Computed values

| crystal | case | method | remark | result |
|---|---|---|---|---|
| Ruddlesden-Popper phase Ca₅Hf₄O₁₃ | stress-free, space group Cmc21 | r²SCAN+rVV10 | not checked against measurements | mean bond length of Ca 2.410 Å; shortest bond of Ca 2.250 Å; effective coordination number of Ca 6; largest displacement of Ca from its ideal site 0.41 Å; mean bond length of Hf 2.080 Å; shortest bond of Hf 2.058 Å |
| Ca-alloyed RP Sr₄Ti₃O₁₀ (2 Sr → Ca per 2 f.u.) | lowest arrangement found, stress-free, space group Pc | r²SCAN+rVV10 | not checked against measurements; the Ruddlesden-Popper cell can't hold tilts that may lower it | mean bond length of Ca 2.455 Å; shortest bond of Ca 2.349 Å; effective coordination number of Ca 6.5; largest displacement of Ca from its ideal site 0.19 Å; mean bond length of Sr 2.692 Å; shortest bond of Sr 2.385 Å |
| perovskite CaTiO3 with 1 Bi for Ca and 1 Sc for Ti in 8 formula units | one quasi-random cell, stress-free, space group P1 | r²SCAN+rVV10 | not checked against measurements | mean bond length of Ca 2.460 Å; shortest bond of Ca 2.277 Å; effective coordination number of Ca 7.4; largest displacement of Ca from its ideal site 0.31 Å; mean bond length of Bi 2.429 Å; shortest bond of Bi 2.315 Å |
| wurtzite-structure GaN containing 16.7 at.% calcium and 16.7 at.% titanium relative to total cations | (0001)-oriented film at 0% biaxial strain, single Ga₃₂Ca₈Ti₈N₄₈ special quasirandom structure | r²SCAN+rVV10 | - | mean bond length of Ca 2.279 Å |